Within r2SCAN+rVV10, K2CuNbSe4 (Fddd) is found to have an enthalpy of formation of -1.09 eV/atom. Bi substituting for Cd (site 1 of 3) in Cd2ZnTe3 (C2) (25% Bi) was studied in r2SCAN+D3(BJ)-ATM, where its computed largest gap near E$_F$ equals 0.738 eV and its computed energy of the lowest unoccupied state relative to the highest occupied state equals 0.000 eV. Within PBEsol, Pd substituting for Rh in LaRhC2 (P41) (1 in 8) is found to have a substitution energy E$_{sub}$ of 0.47 eV. Within HSE06, monoclinic BiHg$_{14}$Se$_9$Te$_6$ (Cm) is found to have a computed largest gap near E$_F$ of 0.289 eV and a computed energy of the lowest unoccupied state relative to the highest occupied state of 0.000 eV. Experimentally, CoPt (tetragonal, P4/mmm) has a saturation moment per atom of 1.18 μB (low temperature). trigonal CoPt (P-3m1) was studied in BEEF-vdW, where its net magnetization equals 1.05 μB per atom. An O-on-S substitution (site 1 of 3) in trigonal Pt$_3$S$_3$Se$_2$Te (P3m1) (sublattice concentration 1/12) was studied in HSEsol, where its DOS within ~0.4 eV of E$_F$ equals 0.091 states/eV per atom. Within r2SCAN, ZrSiC2 (Cm) is found to have a volume per atom of 12.9 Å³ per atom. Within PBEsol, the (11-20) facet of trigonal Pb$_2$SrTe$_3$ (P-3m1) (film thickness 11.5 Å) is found to have an ionisation energy of 4.39 eV.